{"compound": "W₂VCN₂", "space_group": "C2", "system": "at a pressure of 5 GPa", "method": "vdW-DF-C09", "density of states within about 0.2 eV of the Fermi level [states/eV per atom]": 0.342}
{"compound": "Nb₃Mo₃Al₂ intermetallic", "space_group": "Pmm2", "method": "r2SCAN meta-GGA", "density of states within about 0.2 eV of the Fermi level [states/eV per atom]": 0.904}
{"compound": "CaAg₃Ga₂ intermetallic", "space_group": "Cmmm", "system": "(001) plane strained biaxially by -2%", "method": "GGA-PBEsol", "density of states within about 0.2 eV of the Fermi level [states/eV per atom]": 0.319, "mean in-plane stress, positive in tension [GPa]": -3.225}
{"compound": "strontium silver lithium silicide (SrAgLiSi₂)", "space_group": "I4̄m2", "method": "HSE06 hybrid DFT", "density of states within about 0.2 eV of the Fermi level [states/eV per atom]": 0.295, "shear modulus (Hill average) [GPa]": 39.64, "Young's modulus (Hill average) [GPa]": 95.83, "elastic constant C11 [GPa]": 103.1, "elastic constant C12 [GPa]": 26.61, "elastic constant C13 [GPa]": 35.96}
{"compound": "Y2CrN", "space_group": "R-3m", "system": "-1.5% biaxial strain in the (0001) plane", "method": "PBEsol+SOC", "density of states within about 0.2 eV of the Fermi level [states/eV per atom]": 0.942, "largest spin moment on one atom [μB]": 3.743, "largest orbital moment on one atom, in size [μB]": 0.024}
{"compound": "NiAs-type niobium(II) sulfide", "system": "optimized from the NiAs prototype", "method": "GAM", "density of states within about 0.2 eV of the Fermi level [states/eV per atom]": 0.768, "mean Fermi velocity [10⁵ m/s]": 4.912, "Drude plasma energy (mean over directions) [eV]": 6.618, "Drude plasma energy (in the basal plane) [eV]": 6.669, "Drude plasma energy (along c) [eV]": 6.515, "resistivity times mean free path, ρλ (mean over directions) [10⁻¹⁶ Ω m²]": 7.030}
{"compound": "hafnium telluride (Hf₃Te)", "space_group": "Pm3̄n", "method": "SCAN+rVV10", "density of states within about 0.2 eV of the Fermi level [states/eV per atom]": 1.027}
{"compound": "palladium tin sulfide (Pd₃Sn₂S₂)", "space_group": "R3̄m", "method": "DFT-LDA", "density of states within about 0.2 eV of the Fermi level [states/eV per atom]": 0.461}